DFT results

[DFT-r2SCAN] delta-AlO2H (Pmn21, No. 31): crystal density = 3.54 g/cm^3, decomposition energy ΔEd (compound minus competing phases) = 26 meV atom⁻¹, cohesive energy = 5.37 eV atom⁻¹ [expt.: density = 3.533 g/cm³ (δ)]
[DFT-PBE] MnO2 (Pmmn, No. 59): crystal density = 3.98 g/cm^3, decomposition energy ΔEd (compound minus competing phases) = 107 meV atom⁻¹, cohesive energy = 4.95 eV atom⁻¹ [expt.: MnO2 (phase not stated): density = 5 g/cm³ (298 K), cohesive energy = 1299.1 kJ/mol, or 4.4881 eV per atom (enthalpy of atomisation at 298 K)]
[r2SCAN+rVV10] CuRhTe (P4/nmm): crystal density = 9.89 g/cm^3, cohesive energy = 4.18 eV atom⁻¹, density of states at the Fermi level = 0.549 per eV per atom
[r2SCAN+D3] GaLa2I2 (R-3m, No. 166): formation energy = -1.23 eV atom⁻¹
[DFT-PBE] SrLiAs (Pnma, No. 62): calculated energy band gap = 1.12 eV
[r2SCAN+U] CrAsO4 (P-421m, No. 113): crystal density = 5.54 g/cm^3
[DFT-r2SCAN] AuPt (R3m, No. 160): formation energy = 0.02 eV atom⁻¹
[r2SCAN+rVV10] HgLuLiTe3 (R3m, No. 160): formation energy = -0.96 eV atom⁻¹